DFT results

Crystal; System; Theory; Remark; Result
bare Mo(110) slab; one impact of a neutral 25 eV Kr atom, incident along the normal, on a line that passes 0.87 Å from Mo at the top and 0.84 Å from Mo 2.1 Å below the top, slab at 0 K, depths below the host's highest atom, negative above it; r2SCAN molecular dynamics; one trajectory, not a mean; "kinetic energy of the projectile (at 1.3 fs) 25.04 eV; kinetic energy of the projectile (at 9.8 fs) 25.03 eV; kinetic energy of the projectile (at 18.4 fs) 24.88 eV; kinetic energy of the projectile (at 27 fs) 23.95 eV; kinetic energy of the projectile (at 36.1 fs) 17.49 eV; kinetic energy of the projectile (at 43 fs) 7.90 eV"
F-Si(100)(2×1) with one Si-F bond on each dimer atom; one impact of a neutral 75 eV Ar atom, incident along the normal, on a line that passes 1.31 Å from Si 2.5 Å below the top and 0.63 Å from Si 3.9 Å below the top, slab at 0 K, depths below the host's highest atom, negative above it; r2SCAN molecular dynamics; one trajectory, not a mean; "kinetic energy of the projectile (at 21.3 fs) 72.54 eV; kinetic energy of the projectile (at 24.8 fs) 69.96 eV; kinetic energy of the projectile (at 39.1 fs) 21.07 eV; kinetic energy of the projectile (at 44.2 fs) 2.99 eV; kinetic energy of the projectile (at 208.9 fs) 0.82 eV; kinetic energy of the projectile (at 349.6 fs) 0.26 eV"